Simulation summary

| crystal | case | theory | remark | isotropic ¹⁷O hyperfine constant a_iso [MHz] | principal ¹⁷O hyperfine coupling constant of smallest magnitude [MHz] | intermediate-magnitude principal value of the ¹⁷O hyperfine tensor [MHz] | principal value of A(¹⁷O) with the largest magnitude [MHz] |
|---|---|---|---|---|---|---|---|
| amorphous In-Zn oxide (In:Zn = 1:3) | O atom (neighbours Zn at 2.00 Å (which has 5 O), Zn at 2.03 Å (4 O), Zn at 2.03 Å (5 O), In at 2.11 Å (5 O); 2.57 Å from the defect) at interstitial H (charge 0; as H on metal; nearest metals Zn at 1.7 Å, Zn at 2.1 Å, Zn at 2.5 Å, Zn at 2.8 Å and Zn at 3.1 Å) | LAK on r2SCAN geometries | a learned potential made the glass; the structure isn't a minimum in HSE06; this form is never the stable one in HSE06 | -31.4 | -14.3 | -14.4 | -65.4 |
| InGaZnO4 (amorphous, low density, 4.75 g/cm³) | O atom (neighbours Zn at 1.88 Å (which has 3 O), Zn at 1.94 Å (4 O), In at 2.12 Å (4 O); 2.99 Å from the defect) at an O vacancy (charge +1; the missing O was bonded to 3 In; nearest metals In at 2.2 Å, In at 2.3 Å, In at 3.0 Å, Zn at 3.2 Å and In at 3.7 Å) | HSE06 on r2SCAN geometries | not checked against measurements; a learned potential made the glass; this form is never the stable one in HSE06 | -81.0 | -73.4 | -73.5 | -96.1 |
| amorphous GaZnO_x (Ga/Zn = 2/1) | O atom (neighbours Ga at 1.85 Å (which has 4 O), Ga at 1.89 Å (4 O), Ga at 1.89 Å (3 O); 3.06 Å from the defect) at an O vacancy holding one H (charge 0; as H on metal; the missing O was bonded to 3 Ga; nearest metals Ga at 1.6 Å, Ga at 2.1 Å, Ga at 2.1 Å, Zn at 3.4 Å and Ga at 3.5 Å) | HSE06 on r2SCAN geometries | not checked against measurements; a learned potential made the glass; this form is never the stable one in HSE06 | -73.1 | -64.3 | -64.7 | -90.2 |
| amorphous InZnO_x (In/Zn = 1/1) | O atom (neighbours Zn at 1.96 Å (which has 4 O), In at 2.04 Å (5 O), In at 2.14 Å (5 O); 3.66 Å from the defect) at an O vacancy holding two H (charge +1; as two H on metals; the missing O was bonded to 2 In and 1 Zn; nearest metals Zn at 1.8 Å, In at 2.1 Å, In at 2.2 Å, In at 3.2 Å and In at 3.4 Å) | HSE06 on r2SCAN geometries | a learned potential made the glass; the structure isn't a minimum in HSE06; this form is never the stable one in HSE06 | -5.7 | 1.8 | 2.1 | -21.1 |
| a-In–Ga–Zn–O with cation ratio In:Ga:Zn = 1:3:6 | O atom (neighbours Ga at 1.84 Å (which has 4 O), Zn at 1.88 Å (3 O), Zn at 1.97 Å (5 O); 2.45 Å from the defect) at interstitial H (charge 0; as H on metal; nearest metals Zn at 1.7 Å, Zn at 1.7 Å, Ga at 2.8 Å, Zn at 2.8 Å and Zn at 3.1 Å) | r2SCAN | a learned potential made the glass; the structure isn't a minimum in HSE06; this form is never the stable one in HSE06 | -23.2 | -2.8 | -3.2 | -63.7 |
| amorphous In-Ga-Zn oxide (In:Ga:Zn = 1:2:1) | O atom (neighbours Ga at 1.94 Å (which has 5 O), Ga at 1.97 Å (3 O), Zn at 1.99 Å (4 O), Zn at 2.15 Å (5 O); 2.97 Å from the defect) at an O vacancy (charge +1; the missing O was bonded to 1 In and 2 Ga; nearest metals Ga at 1.7 Å, In at 2.0 Å, Ga at 2.4 Å, Zn at 2.7 Å and Ga at 3.6 Å) | LAK on r2SCAN geometries | not checked against measurements; a learned potential made the glass; this form is never the stable one in HSE06 | -36.6 | -26.8 | -27.2 | -56.0 |
| amorphous GaZnO_x (Ga/Zn = 5/1) | O atom (neighbours Ga at 1.84 Å (which has 3 O), Ga at 1.87 Å (4 O), Ga at 1.94 Å (5 O); 2.93 Å from the defect) at an O vacancy holding one H (charge 0; as H on metal; the missing O was bonded to 2 Ga and 1 Zn; nearest metals Ga at 1.7 Å, Ga at 1.8 Å, Zn at 2.4 Å, Ga at 2.9 Å and Ga at 3.1 Å) | LAK on r2SCAN geometries | not checked against measurements; a learned potential made the glass; this form is never the stable one in HSE06 | -42.3 | -31.1 | -31.3 | -64.5 |
| Ga2O3 with an amorphous structure | O atom (neighbours Ga at 1.87 Å (which has 4 O), Ga at 1.92 Å (5 O), Ga at 2.00 Å (6 O); 2.67 Å from the defect) at an O vacancy (charge +1; the missing O was bonded to 3 Ga; nearest metals Ga at 1.7 Å, Ga at 1.8 Å, Ga at 2.1 Å, Ga at 3.1 Å and Ga at 3.1 Å) | HSE06 on r2SCAN geometries | not checked against measurements; a learned potential made the glass; this form is never the stable one in HSE06 | -66.6 | -57.0 | -57.5 | -85.2 |
| amorphous InGaO_x (In/Ga = 1/2) | O atom (neighbours Ga at 1.91 Å (which has 4 O), Ga at 1.91 Å (4 O), Ga at 1.94 Å (5 O); 2.4 Å from the defect) at an O vacancy holding two H (charge +1; as two H on metals; the missing O was bonded to 1 In and 2 Ga; nearest metals Ga at 1.8 Å, In at 2.4 Å, In at 3.1 Å, Ga at 3.3 Å and Ga at 3.4 Å) | HSE06 on r2SCAN geometries | a learned potential made the glass; this form is never the stable one in HSE06 | -25.3 | -19.5 | -19.7 | -36.6 |
| amorphous In-Zn oxide (In:Zn = 1:2) | O atom (neighbours Zn at 1.94 Å (which has 4 O), Zn at 1.95 Å (4 O), Zn at 2.02 Å (4 O), In at 2.30 Å (4 O); 3.5 Å from the defect) at an O vacancy (charge +1; the missing O was bonded to 1 In and 3 Zn; nearest metals In at 2.2 Å, Zn at 2.4 Å, Zn at 2.5 Å, Zn at 2.6 Å and Zn at 3.3 Å) | LAK on r2SCAN geometries | not checked against measurements; a learned potential made the glass; the structure isn't a minimum in HSE06; it may ionize in a larger cell; this form is never the stable one in HSE06 | -66.8 | -55.0 | -55.1 | -90.3 |
| a-In–Ga–Zn–O with cation ratio In:Ga:Zn = 1:1:2 | O atom (neighbours In at 2.11 Å (which has 4 O), Zn at 2.18 Å (4 O), Zn at 2.23 Å (5 O), In at 2.28 Å (5 O); 2.64 Å from the defect) at an O vacancy (charge +1; the missing O was bonded to 2 In and 1 Ga; nearest metals Ga at 1.8 Å, In at 2.2 Å, In at 2.2 Å, Ga at 3.3 Å and Ga at 3.5 Å) | r2SCAN | not checked against measurements; a learned potential made the glass; it may ionize in a larger cell; this form is never the stable one in HSE06 | -62.0 | -51.8 | -52.7 | -81.3 |
| a-In–Ga–Zn–O with cation ratio In:Ga:Zn = 2:1:2 | O atom (neighbours In at 2.10 Å (which has 6 O), Zn at 2.17 Å (5 O), In at 2.29 Å (5 O), In at 2.35 Å (4 O); 2.88 Å from the defect) at an O vacancy (charge +1; the missing O was bonded to 2 In and 2 Zn; nearest metals In at 2.3 Å, In at 2.3 Å, Zn at 2.7 Å, Zn at 3.1 Å and In at 3.7 Å) | HSE06 on r2SCAN geometries | not checked against measurements; a learned potential made the glass; it may ionize in a larger cell; this form is never the stable one in HSE06 | -88.0 | -79.0 | -80.0 | -106 |
| amorphous InGaO_x (In/Ga = 1/5) | O atom (neighbours Ga at 1.81 Å (which has 3 O), Ga at 2.07 Å (5 O), In at 2.29 Å (6 O); 2.25 Å from the defect) at an O vacancy (charge +1; the missing O was bonded to 3 Ga; nearest metals Ga at 1.2 Å, Ga at 1.8 Å, Ga at 3.3 Å, Ga at 3.6 Å and Ga at 3.6 Å) | LAK on r2SCAN geometries | not checked against measurements; a learned potential made the glass; this form is never the stable one in HSE06 | -38.2 | -28.2 | -28.8 | -57.6 |
| a-In–Ga–Zn–O with cation ratio In:Ga:Zn = 1:4:1 | O atom (neighbours Ga at 1.82 Å (which has 3 O), Zn at 1.94 Å (4 O), In at 2.14 Å (6 O); 2.84 Å from the defect) at an O vacancy (charge +1; the missing O was bonded to 3 Ga; nearest metals Ga at 1.7 Å, Ga at 2.0 Å, Ga at 2.1 Å, Ga at 2.8 Å and Ga at 3.4 Å) | r2SCAN | not checked against measurements; a learned potential made the glass; this form is never the stable one in HSE06 | -52.7 | -42.2 | -42.7 | -73.2 |
| amorphous Ga-Zn oxide (Ga:Zn = 1:5) | O atom (neighbours Zn at 1.95 Å (which has 4 O), Zn at 1.97 Å (4 O), Zn at 1.99 Å (3 O), Zn at 2.04 Å (4 O); 3.16 Å from the defect) at an O vacancy (charge +1; the missing O was bonded to 1 Ga and 2 Zn; nearest metals Zn at 1.7 Å, Zn at 1.8 Å, Ga at 2.5 Å, Zn at 2.7 Å and Zn at 2.8 Å) | r2SCAN | not checked against measurements; a learned potential made the glass; this form is never the stable one in HSE06 | -32.6 | -22.7 | -22.8 | -52.2 |
| amorphous GaZnO_x (Ga/Zn = 1/2) | O atom (neighbours Zn at 1.88 Å (which has 4 O), Zn at 1.98 Å (4 O), Ga at 2.09 Å (4 O), Zn at 2.10 Å (4 O); 3.03 Å from the defect) at an O vacancy (charge +1; the missing O was bonded to 1 Ga and 3 Zn; nearest metals Ga at 1.9 Å, Zn at 2.2 Å, Zn at 2.3 Å, Zn at 2.5 Å and Zn at 3.5 Å) | HSE06 on r2SCAN geometries | not checked against measurements; a learned potential made the glass; it may ionize in a larger cell; this form is never the stable one in HSE06 | -93.0 | -84.0 | -85.0 | -109 |